TiN(111), with a full layer of O in the places of the next N, and H on one O in three versus amorphous SiO2 with 4.1 OH per nm², initial uptake of tricarbonyl(trimethylenemethane)ruthenium after the inhibitor trimethoxy(propyl)silane (100 Pa; a layer with a one-molecule gap in each cell wherever it stays), precursor at 10 Pa; transition-state theory on optB88-vdW//r²SCAN+rVV10 (no better than guessing on published processes) (remark: r2SCAN+rVV10 missed its lab check on sticking probabilities; first steps on ideal surfaces, not a film's selectivity; one patch of a glass that a learned potential made; the limits are for a further step that takes 1 s or no time; the reference surface relaxed to a lower form; the slab has a lower form; this approach missed its lab check on selectivity; uptake on oxidised TiN is rough); lower limit of log10 of the uptake rate on oxidised TiN over that on SiO2 (150 °C): -3.4; lower limit of log10 of the uptake rate on oxidised TiN over that on SiO2 (250 °C): -0.4; lower limit of log10 of the uptake rate on oxidised TiN over that on SiO2 (350 °C): -2.3; upper limit of log10 of the uptake rate on oxidised TiN over that on SiO2 (150 °C): 4.6; upper limit of log10 of the uptake rate on oxidised TiN over that on SiO2 (250 °C): 13.6; upper limit of log10 of the uptake rate on oxidised TiN over that on SiO2 (350 °C): 12.2